DFT results

cubic cadmium selenide in F-43m, No. 216 / DFT-PBEsol (remark: without LO-TO splitting) / highest phonon wavenumber at q = 0 (without LO–TO splitting): 167 cm-1 [experimental value: zone-centre TO phonon = 169 cm⁻¹ (zincblende, 300 K)]
SrRh2SiAs in I4mm / DFT-HSE06 (remark: without LO-TO splitting) / highest phonon wavenumber at q = 0 (without LO–TO splitting): 333 cm-1
CaV2PdO8 in P-3, on the lattice of BaV2PdO8 / DFT-PBEsol (remark: without LO-TO splitting) / highest phonon wavenumber at q = 0 (without LO–TO splitting): 924 cm-1
HfTaNi4Si4 in Cmmm, at 15 GPa / PET-OMAD-S (machine-learned potential) (remark: without LO-TO splitting) / highest phonon wavenumber at q = 0 (without LO–TO splitting): 607 cm-1